## C14H4Cl6N4 (P-1)
optPBE-vdW results
remark: doubtful
CBM effective mass: 4.67 m0

## Ag3InPd3Sb (Imm2)
HSE06 results
cell volume per atom: 17.7 Å³/atom